Calculated properties

formula & case & theory & remark & result \\
\hline
bare ($\bar{1}$11) surface of monoclinic HfO$_2$ & F atom (in F4W; bonded to W; F-W 1.85 Å) of the adsorbed product of the step WF5* → WF4* + F* (earlier: WF6 dissociates at its bond to F), θ = 0.76 nm⁻² & r2SCAN ΔSCF on r2SCAN+rVV10 geometries & not checked against measurements; the product may have lower forms; less sure, as electrons probably drifted into a level that the hole pulls down & F 1s binding energy shift relative to F bonded to W in gas-phase WF$_6$ -2.74 eV; final-state relaxation contribution to the F 1s chemical shift from fluorine bonded to tungsten in the free WF$_6$ molecule -1.19 eV \\
InGaZnO$_4$ (amorphous, quench rate = 3 K/ps) & O atom (bonded to 2 In and 2 Ga; 3.26 Å from the defect) at interstitial H (charge +1; as a hydroxyl; nearest metals Ga at 2.4 Å, Zn at 2.5 Å, In at 2.9 Å, Zn at 3.0 Å and Ga at 3.3 Å) & r2SCAN & such values missed their lab check; a learned potential made the glass; the sign means little, as η is near 1 & C_Q(¹⁷O) 2.41 MHz; electric field gradient asymmetry parameter 0.92 \\
gallium nitride (GaN) & Ge–vacancy complex ($\mathrm{Ge_{Ga}}$–$\mathrm{V_{Ga}}$), M$_{tot}$ = 3 μ_B at q = +1, M$_{tot}$ = 2 μ_B at q = 0 & DD-r2SCAN & the spin is unsure; the carrier changes its orbital on the way; such barriers missed their lab check, and real ones can be far lower & Marcus barrier for electron capture in charge state +1 1.39 eV; hole capture barrier from Marcus theory (initial charge state 0) 0.19 eV \\
added Ru atom in a-As$_2$Se$_3$ & +2 charge state, Fermi level at the middle of the gap, averaged over supercells using the most stable site in each & HSE06 on r2SCAN geometries & not checked against measurements; a learned potential made the glass; the guest binds to a flaw of the glass in some cells & solution energy with a gas-phase Ru atom as reference -5.06 eV \\
the aqueous conversion of [Ce(C5H7O2)(OH)(H2O)6]²⁺ (capped square antiprismatic, singlet, ligand bound by 2 carbonyl O) to [Ce(C5H7O2)(OH)(H2O)5]²⁺ (dodecahedral, singlet, ligand bound by 2 carbonyl O) & balanced by liquid water; ligand, in any protonation state: acetylacetonate & ωB97M-V/SMD//B3LYP-D4 with 12 explicit outer waters and a learned potential's vibrations & not checked against measurements; unsure by about 10 kJ/mol & ΔG°(25 °C) 9.0 kJ mol⁻¹ \\
CHCHCHCHCCH* → CHCHCH* + CHCCH* on Hf/N-terminated HfN(100) & - & rev-vdW-DF2 & not checked against measurements & energy change of the surface reaction, each species adsorbed on its own 0.54 eV \\
Cu adatom on Nb(100) & - & r2SCAN+rVV10 & - & nearest-neighbor Nb distance at the lowest-energy site 2.68 Å; vertical distance above the outermost atom of the clean surface, at the minimum-energy site 1.46 Å; Bader charge in the ground-state adsorption site -0.72 e; absolute Hirshfeld spin moment of the adatom at its most stable site 0.00 Bohr magnetons \\
the gas-phase silylation NbBr5 + Si2Cl6 → Nb(SiCl3)Br4 + SiBrCl3 & - & ωB97M-V//ωB97X-D3(BJ) & not checked against measurements; an atom bridges the metal and another atom in the product & enthalpy change from reactants to products at 298 K -1.6 kJ mol⁻¹; Δ$_r$G(100 °C, 1 bar) -3.9 kJ mol⁻¹; Δ$_r$G(200 °C, 1 bar) -4.8 kJ mol⁻¹; Δ$_r$G(300 °C, 1 bar) -5.8 kJ mol⁻¹; Δ$_r$G(400 °C, 1 bar) -6.9 kJ mol⁻¹ \\
amorphous Ga-Zn mixed oxide with a molar Ga-to-Zn ratio of 5:1 & O atom (of those within 4 Å) whose 1s level changes most at an O vacancy (charge 0) & HSE06 on r2SCAN geometries & such values missed their lab check; a learned potential made the glass; some sites include a lasting rearrangement of the glass & average absolute ¹⁷O quadrupole coupling constant C_Q for 32 sites 4.68 MHz; min abs(C_Q) of ¹⁷O over 32 sites 1.51 MHz; upper end of the range of ¹⁷O C_Q magnitudes across 32 sites 6.13 MHz; 1σ scatter of absolute ¹⁷O C_Q values over 32 sites 1.34 MHz; ¹⁷O NQCC magnitude abs(C_Q), averaged over the 3 sites where it is bonded to 2 Ga 5.40 MHz; average magnitude of C_Q = e²qQ/h for ¹⁷O over the 14 sites with a bonding environment of 2 Ga and 1 Zn 5.16 MHz \\
amorphous In-Ga-Zn oxide (In:Ga:Zn = 3:2:1) & O atom (bonded to 2 In, 1 Ga and 1 Zn; 3.34 Å from the defect) at an O vacancy (charge +2; the missing O was bonded to 4 In; nearest metals In at 2.3 Å, In at 2.5 Å, In at 2.6 Å, In at 2.9 Å and In at 3.2 Å) & r2SCAN & such values missed their lab check; a learned potential made the glass & C_Q(¹⁷O) -2.68 MHz; electric field gradient asymmetry parameter 0.78 \\
SiCl$_3$CH$_3$* dissociation to CH$_3$* and SiCl$_3$* on the mixed Ni/Si termination of NiSi(010) (b < a < c setting) & - & optB88-vdW//rev-vdW-DF2 & not checked against measurements & energy change of the surface reaction, each species adsorbed on its own -0.84 eV \\
amorphous phase of In-Ga-Zn-O with 1:2:1 cation stoichiometry & O atom (bonded to 2 Ga and 1 Zn; 2.76 Å from the defect) at an O vacancy with one H 2.4 Å away (charge -1; as H on metal; the missing O was bonded to 3 Ga; the metals nearest to the vacant site are Ga at 1.4 Å, Zn at 2.0 Å, Ga at 2.3 Å, Zn at 3.0 Å and Ga at 3.2 Å) & r2SCAN & not checked against measurements; a learned potential made the glass; metals trap two of the electrons, and in HSE06 such forms are almost never as stable as charge +1; without the cell's charged background, about 0.2 eV higher per unit of positive charge; with the core hole its sign may differ & initial-state O 1s core-level shift (CLS) from the mean O binding energy in the defect-free film -0.21 eV; change in the atom's initial-state O 1s binding energy on introducing the defect 0.35 eV \\